Formula	Space group	System	Method	[2-1-10] lateral strain at a longitudinal tensile strain of 15% [%]	[2-1-10] lateral strain at a longitudinal tensile strain of 15.8% [%]	[2-1-10] lateral strain at a longitudinal tensile strain of 17.5% [%]	[2-1-10] lateral strain at a longitudinal tensile strain of 20% [%]
aluminum nitride	P63mc, #186	wurtzite-type, stretched along [0001] with transverse and shear stresses relaxed to zero	r2SCAN	-1.3	-1.3	-1.2	-1.0